DFT results

Compound, Space group, Case, Theory, Calculated minimum direct band gap [eV]
GaIn₅P₆, "P3m1, trigonal", "+2% biaxial strain parallel to (0001), zero out-of-plane strain", HSE06@PBE, 0.962
Ba₂O₆PbTi, "Fm-3m, cubic", -, DFT-HSE06, 2.993